Calculated properties

We ran MACE-MPA-0 (machine-learned potential) on Al2Co3 (#166) (uniaxial strain ∥ [0001]: +1.6%, transverse dimensions constant) and found that its energy relative to the unstrained cell is 2.654 meV/atom and its uniaxial stress, positive in tension is 4.046 GPa.